Computed values

Within DFT-HSE06, the silicon-gallium pair (SiGe–GaGe) in rutile germanium dioxide in #136 (in its lowest form at each charge) (remark: the supercell may bias an open shell's anisotropy; a charge isn't stable at this strain; not checked against measurements) is found to have a transition level above the valence band top at -2% biaxial strain in the (001) plane (+1/0) of -0.014 eV.